With r2SCAN+rVV10, we obtain for a neutral vacant Te site in defect chalcopyrite cadmium gallium telluride a change in total cell magnetization due to one vacancy of 0.00 μ_B.
With OFR2, we obtain for orthorhombic HfTaN2 (space group Pbcm) a D_calc of 14.63 g/cc and a total density of states (TDOS) at E_F of 0.30 per eV per atom.
With r2SCAN+rVV10, we obtain for monoclinic Ag4SnSe5 (space group P21/c) a D_calc of 7.11 g/cc, an E_compound − E_competing phases of 36 meV per atom, a cohesion energy of 3.14 eV/atom and a total density of states (TDOS) at E_F of 0.48 per eV per atom.
Calculations on the (101) surface of AgCu2TaSe4 (space group P-42m) with DFT-r2SCAN yield a γ_surf of 0.52 J/m^2.